Computed values

According to HSE06, CdHg3Mg4S2Se6 [Cm] has a computed minimum direct band gap of 1.204 eV.